r²SCAN+SOC run on Ti6Zn2AlIn3 (I4mm) (remark: doubtful: it includes the strain energy of another functional's geometry) finished: ΔE_mix vs. P4/mmm Ti3ZnAl2 and P4/mmm Ti3ZnIn2 = 6.373 meV/atom